Co-Ga compound Co5Ga in C2/m, (0 0 1)-oriented surface | r2SCAN | γ_surf: 2.1 J m⁻²
magnesium mercury sulfide MgHg4S5 in I-4m2, (1 0 0)-oriented surface | r²SCAN+rVV10 | γ_surf: 0.4 J m⁻²
Cd-In-Bi compound Cd2InBi5 in Cm, (1 1 -2)-oriented surface | r²SCAN+rVV10 | γ_surf: 0.5 J m⁻²
Pt-In-Sn compound Pt6InSn in Fm-3m, (1 1 1)-oriented surface | r2SCAN | γ_surf: 1.5 J m⁻²
Zr6ZnGa in Pm-3, (100) surface | r2SCAN | γ_surf: 1.8 J m⁻²
γ-erbium pyrosilicate, (0 1 0)-oriented surface | r2SCAN | γ_surf: 1.2 J m⁻²
Cs16Hg7CdI8Br24 in Cm, (100) surface | r2SCAN | γ_surf: 0.1 J m⁻²
Dy-Cu-In compound DyCuIn in P-62m, (21-31)-oriented surface | r2SCAN | γ_surf: 1.3 J m⁻²
In3AsSe6 in P-1, (0 1 0)-oriented surface | r²SCAN+rVV10 | γ_surf: 0.3 J m⁻²
SnSiSe2 in Pmc21, (0 1 0)-oriented surface | r²SCAN+rVV10 | γ_surf: 0.4 J m⁻²
Pd3S8 in R-3, (21-31) surface | RPBE | γ_surf: 0.1 J m⁻²
bismuth magnesium indium oxide Bi16Mg7InO48 in Fmmm, (1 0 0)-oriented surface | r2SCAN | γ_surf: 1.1 J m⁻²
Ti6CO2 in P-31m, (11-21)-oriented surface | PBEsol | γ_surf: 2.0 J m⁻²
Cu15ZnAl4 in P4/mmm, (100) surface | r2SCAN | γ_surf: 1.7 J m⁻²
barium indium oxide Ba6In7O16 in I-43d, (3 1 0)-oriented surface | r2SCAN | γ_surf: 0.6 J m⁻²
silver mercury indium selenide AgHg2InSe4 in Cm, (2 0 -1)-oriented surface | r2SCAN | γ_surf: 0.2 J m⁻²